First-principles data

B3LYP-D4/C-PCM predicts that the first intermediate in the aqueous cleavage of the Si-As bond of Si(OH)3-AsH2 (a cluster model of arsenic-doped silicon) by HF2⁻ (3 further explicit waters, etchant at 1 mol/L, associative path; at this point: adduct) has a Si-As distance (bond to the leaving group) of 2.403 Å, a Si-F distance (new bond) of 1.766 Å and an angle between the new bond and the bond to the leaving group of 87 degrees.

rev-vdW-DF2 gives SiCl2F(a) → SiClF(a) + Cl(a) on the Si-terminated (112) face of the tetragonal polymorph of WSi2 (remark: the saddle has no imaginary mode on a rigid slab; the surface itself rearranges) a Si-Cl distance in the transition state (breaking bond) of 2.59 Å, a net Bader charge on the adsorbate in the transition state of -0.67 e and a zero-point correction to the forward barrier of -0.02 eV.

PBE0-D3(BJ)/SMD//B3LYP-D4 predicts that the aqueous oxidation of the Si-Si bond of SiH2(OH)-Si(SiH3)3 (a cluster model of silicon) by H2O2 (3 further explicit waters, etchant at 1 mol/L, multistep oxidation) (remark: this method missed its lab check) has a Gibbs energy of the reactant complex relative to the separated reactants (25 °C) of 16.1 kJ/mol, a Gibbs energy of the first transition state relative to the separated reactants (Si-O forms and H transfer, 25 °C) of 69.3 kJ/mol, a Gibbs energy of the second intermediate relative to the separated reactants (adduct, 25 °C) of 39.8 kJ/mol, a Gibbs energy of the third transition state relative to the separated reactants (Si-O forms, Si-Si breaks, O-O breaks and H transfer, 25 °C) of 69.3 kJ/mol and a Gibbs energy of the product complex relative to the separated reactants (25 °C) of -459.5 kJ/mol.

rev-vdW-DF2 gives the reaction Mo(C6H6)2* → Mo(cyclo[CCHCHCHCHCH])(C6H6)* + H* on Mo(110) precovered with 4.6 H per nm² (1.75 nm² cell) (remark: this method missed its lab check on clean surfaces' barriers) an activation barrier from the adsorbed reactant of 0.76 eV and an energy of the transition state less that on the clean surface, both relative to the gas of 0.16 eV.

one-shot HSE06 on r²SCAN+rVV10 orbitals and geometries gives an unsupported 5-cation-layer Hf0.5Zr0.5O2 (-111) slab cleaved from the monoclinic P21/c phase (Hf and Zr in alternate planes, with 6 H2O taken up on each face per 44 Å² cell) (remark: not checked against measurements; some molecules are loosely bound and turn easily; sensitive to the arrangement of H; the k-mesh can miss a band edge) an electron affinity (from the bulk band edge, face with the higher vacuum level) of 0.89 eV and an electron affinity (from the bulk band edge, face with the lower vacuum level) of 0.85 eV.

CCSD(T)//PBE0-D3(BJ) gives the gas-phase reaction Ga(NEt2)3 + NH3 → Ga(NH2)(NEt2)2 + HNEt2 (remark: not checked against measurements) a reaction enthalpy at 298 K of -3.9 kJ/mol.

PBEsol gives Sb substituting for Si at the coincidence interface of tetragonal MoSi2(110) with Si-terminated 3C-SiC(111) (one solute atom per 0.71 nm², matched at 4:9 surface cells, rotated by 0.1°, SiC strained by -2% and -2.3%) (remark: the same calculation in r2SCAN missed its lab check; an idealized interface, with no sites tried inside the SiC; includes a transfer of charge that parted faces wouldn't have) a Rice-Wang change in the work of separation per solute atom (negative if embrittling) (solute on the SiC fracture surface) of -2.29 eV.

r²SCAN+rVV10 predicts that EtOH adsorbed on bare RuO2(110) (coverage 0.85 per nm², intact) (remark: the slab's magnetism is unchecked; the slab's magnetism is probably much exaggerated) has a shortest bond from adsorbate O to surface Ru of 2.14 Å, a shortest hydrogen bond (O-H···O, from the adsorbate's H to the acceptor) of 1.87 Å, a largest change in O-H bond length on adsorption of 0.028 Å, a largest change in C-O bond length on adsorption of 0.024 Å and a largest change in C-H bond length on adsorption of 0.018 Å.

CCSD(T) with measured sublimation enthalpies predicts that the reaction IrH(PF3)4(g) + CH3OH(g) + 7/4 O2(g) → Ir(s) + 4 PF3(g) + CO2(g) + 5/2 H2O(g) has a reaction enthalpy at 298 K of -5.75 eV.

LDA predicts that Mg-doped m-ZrO2 (P21/c), 3.12 cat% Mg, with 1.56% compensating O vacancies (clamped to the polar phase's (001) plane at -3% biaxial strain, in its own lowest orientation, one quasi-random Zr31MgO63 cell) (remark: not checked against measurements) has a shortest edge of the pseudocubic cell of 4.864 Å, a middle edge of the pseudocubic cell of 5.047 Å and a longest edge of the pseudocubic cell of 5.376 Å.

CCSD(T)//ωB97X-D3(BJ) gives the dissociative (e,2e) ionization of gas-phase P(NH2)2 to NH2⁺ and neutral P(NH2) (remark: not checked against measurements; a ground state's spin is unsure) a thermochemical threshold energy at 0 K of 14.39 eV.

scalar-relativistic LDA predicts that an isolated pair of neutral Rh and Pb atoms (lowest electronic state found, head-on collision, by centre-of-mass energy) (remark: not checked against measurements; lacks spin-orbit coupling, which matters here) has a distance of closest approach (at 1 eV) of 1.879 Å, a distance of closest approach (at 3 eV) of 1.823 Å, a distance of closest approach (at 10 eV) of 1.693 Å, a distance of closest approach (at 30 eV) of 1.508 Å, a distance of closest approach (at 100 eV) of 1.253 Å and a distance of closest approach (at 300 eV) of 1.002 Å.

r2SCAN gives an In atom (bonded to 5 O; 3.52 Å from the defect) at an O vacancy holding one H (charge +1; as H on metal; the missing O was bonded to 2 In and 1 Ga; nearest metals Ga at 1.9 Å, In at 2.1 Å, In at 2.7 Å, In at 3.5 Å and In at 3.6 Å) in amorphous form of InGaZnO4 (remark: not checked against measurements; a learned potential made the glass; without the cell's charged background, about 0.2 eV higher per unit of positive charge; with the core hole its sign may differ) an initial-state In 1s binding-energy shift (relative to its element's mean in the defect-free film) of -0.14 eV and an initial-state In 1s binding-energy shift (relative to the same atom without the defect) of 0.09 eV.

r²SCAN-D4//ωB97X-D3(BJ) predicts that gaseous CoCp(OH2) (name: aqua(cyclopentadienyl)cobalt) (remark: not checked against measurements) has a vertical ionization energy of 6.06 eV, an adiabatic ionization energy of 5.93 eV, a vertical electron affinity of 0.30 eV, an adiabatic electron affinity (the anion is rearranged) of 1.73 eV and an anion vertical detachment energy (the anion is rearranged) of 1.38 eV.

RPBE gives pseudomorphic Ru/Pd(111) (remark: the same calculation in r2SCAN+rVV10 missed its lab check on wetting; the program warned about an electronic state; the slab's magnetism may be an artefact) an energy per atom to add monolayer 2 from the unstrained bulk metal of -0.27 eV and an energy per atom to add monolayer 3 from the unstrained bulk metal of 0.00 eV.

r²SCAN-D4//ωB97X-D3(BJ) predicts that the gas-phase dissociation Mo(CO)(PMe3) → Mo(CO) + PMe3 (remark: not checked against measurements) has a bond dissociation energy at 0 K of 1.68 eV.

r2SCAN gives carbon substituted for silicon at the (011) twin boundary in MnP-structured NiSi (1.51 solute atoms per nm²) (remark: not checked against measurements) a segregation energy from the same sort of site in bulk NiSi (negative if bound) (most stable site) of -0.35 eV.

PBE0-D3(BJ)/SMD//B3LYP-D4 with 12 explicit outer waters gives the binding of the H2PO2⁻ anion to [Cu(H2O)6]²⁺ yielding [Cu(H2PO2)(H2O)5]⁺ + H2O in water (ligand, in any protonation state: hypophosphite) (remark: the same calculation in ωB97M-V/SMD missed its lab check; the method's mean absolute error on like measurements is 2.2 log units) a log10 of the binding constant at 25 °C of 3.4.

RPBE//rev-vdW-DF2 predicts that the elementary step cyclo[C(CHCH3)CHCHCHCH]* + O* -> cyclo[C(CHCH2)CHCHCHCH]* + OH* on the Ru(0001) surface has an activation barrier from the separately adsorbed reactants of 1.60 eV.

rev-vdW-DF2 predicts that the reaction CH3CHCH2* → CH3CHCH* + H* on Si-terminated Mo3Si(110) (remark: this method missed its lab check) has an activation barrier from the adsorbed reactant of 0.63 eV and an energy of the transition state relative to the gas-phase reactant of -0.12 eV.

ωB97M-V without VV10//ωB97X-D3(BJ) predicts that gaseous Ir(CO)(CNMe) (name: carbonyl(methyl isocyanide)iridium) has a dipole moment of 6.72 D.

RPBE//rev-vdW-DF2 gives SiH3 on Si-precovered (8.8 nm⁻²), Si-terminated C54-TiSi2(111) (1.36 nm² cell) (remark: the same calculation in rev-vdW-DF2 missed its lab check on clean surfaces) a formation energy (against SiH4(g) and H2(g)) of -0.25 eV and a change in adsorption energy from the clean surface (positive if weaker) of -0.27 eV.

r2SCAN gives H interstitial in amorphous In-Ga-O (In:Ga = 1:1) (charge -1, as a hydroxyl whose O is bonded to Ga at 1.90 Å, Ga at 2.02 Å, with the next O 2.19 Å from H) (remark: a learned potential made the glass; this method's wavenumbers just missed their lab check) a harmonic O-H stretch wavenumber of 3599 cm-1, a O-H bond length of 0.975 Å and a Bader charge of H of 0.62 e.

rev-vdW-DF2 predicts that SiClF(a) → SiF(a) + Cl(a) on the Si-terminated (111) face of NiSi2 has a Si-Cl distance in the transition state (breaking bond) of 2.43 Å, a magnitude of the transition state's imaginary frequency (rigid slab) of 81 cm-1, a net Bader charge on the adsorbate in the transition state of -0.38 e and a zero-point correction to the forward barrier of -0.02 eV.

HSE06-D3(BJ)//r²SCAN+rVV10 predicts that the etch step *OH + *OH → *O + H2O(g) (H2O forming from OH and a neighbouring OH; once the site has reacted with 2 HF) on clean MgO(100) surface (1.41 nm² cell) (remark: the saddle covers only a later part of the step) has a calculated gap of the thin slab with its surface states (at the transition state) of 4.90 eV.

transition-state theory on r²SCAN+rVV10 gives the reaction SiH2Cl* → SiHCl* + H* (decomposition of an adsorbed fragment; the group's H moves to a surface Si atom that is two bonds from its site, and its Si atom bonds to a surface Si atom that is two bonds from its site) at the two atoms of one dimer (Si-SiH2Cl and Si-Cl) on otherwise clean Si(001) surface in its 2×1 reconstruction under −3.0% in-plane strain (2.22 nm² cell) (remark: this method missed its lab check on barriers; a state with two lone dangling bonds may have a lower, spin-polarized form; the saddle may be that of another motion) a log10 of the rate constant of crossing the barrier in s⁻¹ (400 °C) of 4.3, a log10 of the rate constant of crossing the barrier in s⁻¹ (600 °C) of 6.1, a log10 of the rate constant of crossing the barrier in s⁻¹ (800 °C) of 7.3 and a log10 of the rate constant of crossing the barrier in s⁻¹ (1000 °C) of 8.1.

one-shot HSE06 on r²SCAN+rVV10 orbitals and geometries gives an unsupported 6-cation-layer (100) slab cleaved from ferroelectric o-HfO2 (Pca21) (polar axis c, with 1 H2O taken up on each face per 25 Å² cell) (remark: not checked against measurements; sensitive to the arrangement of H; the k-mesh can miss a band edge) an ionisation energy (mean of both faces) of 7.88 eV, an electron affinity (mean of both faces) of 1.71 eV and a calculated band gap (counting any surface states) of 6.17 eV.

CCSD(T)//ωB97X-D3(BJ) gives gaseous SiMe4 (name: tetramethylsilane) (remark: not checked against measurements) a vertical ionization energy of 10.64 eV and an adiabatic ionization energy of 9.43 eV.

transition-state theory on rev-vdW-DF2//r²SCAN+rVV10 predicts that the reaction GeH4(g) → GeH3* + H* (dissociative adsorption) at the two atoms of one dimer (bare Si and bare Si) on clean Si(001)-2×1, with one P atom just under the site (2.36 nm² cell) (remark: r2SCAN+rVV10 missed its lab check on barriers) has a log10 of the rate constant of crossing the barrier in s⁻¹ (from the adsorbed state, 800 °C) of 10.6.

HSE06 + Boltzmann transport with a constant mean free path predicts that merenskyite (palladium ditelluride) (r2SCAN structure) (remark: the same calculation in r2SCAN missed its lab check; without dispersion, so weakly bound layers or chains may lie too far apart) has an apparent carrier density from the size of the mean Hall coefficient at 295 K of 1.31 ×10²² cm⁻³ and a Hall mobility at 295 K per nm of mean free path of 3.20 cm²/(V s).

r²SCAN ΔSCF on r²SCAN+rVV10 geometries predicts that a C atom (in C9H21O3Ti; bonded to 3 H and C; one of 6 alike) of the adsorbed product of the step O-H* + Ti(OiPr)4 → O-Ti(OiPr)3* + iPrOH on hydroxylated α-Al2O3(0001), with 15.3 bridging OH per nm² (coverage 0.73 per nm²) (remark: not checked against measurements; the product may have lower forms) has a core-level C 1s binding-energy shift (relative to C bonded to 3 H and C in gaseous Ti(OiPr)4) of -1.23 eV, an initial-state part of the C 1s shift (relative to C bonded to 3 H and C in gaseous Ti(OiPr)4) of -0.52 eV and a final-state (screening) part of the C 1s shift (relative to C bonded to 3 H and C in gaseous Ti(OiPr)4) of -0.71 eV.

optB88-vdW//rev-vdW-DF2 gives Al(CH3)2F adsorbed on Al/Ni-terminated NiAl(110) (remark: the same calculation in rev-vdW-DF2 missed its lab check) an adsorption energy (negative if bound) of -1.35 eV and a formation energy (against Al(s), CH4(g), HF(g) and H2(g)) of -1.69 eV.